DFT results

vdW-DF-C09 run on Pb2MgSnTe4 in R3m finished: hole mass (harmonic mean over directions) = 0.116 m_e
optB88-vdW run on Hf2GaSb3 in P-4m2, pressurized to 3 GPa finished: volume = 22 Å³/atom
PBEsol+DMFT run on Cs2RuZnC6N6 in Fm-3m finished: largest lasting moment of a d shell in the paramagnet = 0.000 μB, largest instantaneous moment of a d shell = 1.365 μB
HSE06 run on W2Re in Cmmm finished: theoretical band gap = 0.0 eV
r2SCAN+D3(BJ) run on ZrPt2S3Se3 in P3m1 finished: theoretical band gap = 0.4 eV
LDA run on In2HgTe2 in P21/m finished: density of states within about 0.2 eV of the Fermi level = 0.375 states/eV per atom
r²SCAN run on Ca2AgZn in P4/mmm finished: resistivity from phonons at 300 K (in the basal plane) = 12.98 μΩ cm, resistivity from phonons at 300 K (along c) = 14.19 μΩ cm, electron-phonon coupling constant λ = 0.402, electrons' mean free path at 300 K = 7.832 nm
r²SCAN run on Y2NiZnSi2 in Pmm2, pressurized to 2.5 GPa finished: volume = 18 Å³/atom
MACE-MPA-0 (machine-learned potential) run on CaCu4Bi2 in R-3m finished: lowest optical phonon at the zone centre (negative if imaginary) = 33.26 cm⁻¹
r2SCAN+D3(BJ) run on HfSn3SSe7 in P3m1, biaxially strained by -1.2% in the (0001) plane finished: volume = 25 Å³/atom
MS-PBEl run on Au3Ag in Pmm2 finished: volume = 17 Å³/atom
SOGGA11 run on Ru2GeSb in Pmc2_1 finished: volume = 17 Å³/atom